Calculated properties

Within r2SCAN+U, MnHfF6 (space group Fm-3m) is found to have a density of 4.15 g/cm³. Experiment gives MnHfF6 (Fm-3m) a density of 4.25 g/cm³ (X-ray density, X-ray powder diffraction).